Calculated properties

According to r2SCAN, D019 Co₃Pt has a V_zz at the Co nucleus of 1.30 ×10²¹ V/m², an electric field gradient asymmetry η at the cobalt nucleus of 0.03, a modulus of the cobalt nuclear quadrupole coupling e²Qq/h of 13.2 MHz and a highest ν_NQR(Co) of 2.82 MHz.